Computed values

substrate-free ZrO2 film with a thickness of 6 cation layers, cut parallel to the (001) plane of the polar Pca21 crystal, polar axis c, 1×2 cell, with 2 × (OH⁻ added on the positive face and H⁺ added on the negative face), doped with 2 Ga for Zr and 1 O vacancy per 53 Å² cell, dopants in the middle layers / PBEsol on r2SCAN+rVV10 geometries (remark: not checked against measurements; the doped film is only metastable; includes a rearrangement of a face) / E_sol(Ga) per Ga, β-Ga2O3 absorbed, monoclinic ZrO2 expelled 0.665 eV per Ga